Calculated properties

When Zn4CdS2Te3 (Cm) is calculated with DFT-r2SCAN, the calculated band gap E_g is 1.27 eV.

We ran DFT-HSE06 on BaSrPt (I4mm) (on the lattice of BaSrCu) and found that its calculated band gap E_g is 0.00 eV.